Calculated properties

Task: estimate the PBEsol on HSE06 geometries result for Mo on In's site next to N on O's site in bixbyite In2O3 (Ia-3) (charge +1, spin 1/2, on the In site with 6 O at a mean 2.19 Å, about C1 symmetry, nucleus: In with 5 O at 2.16 to 2.19 Å and 1 N at 2.40 Å, 3.31 Å from the atom with the most spin) (remark: not a gapped ground state in this method; the isotropic part lacks core polarization).
Answer: ¹¹⁵In isotropic hyperfine constant 78.2 MHz and axial hyperfine parameter b for indium-115 (with A∥ = a + 2b) -0.50 MHz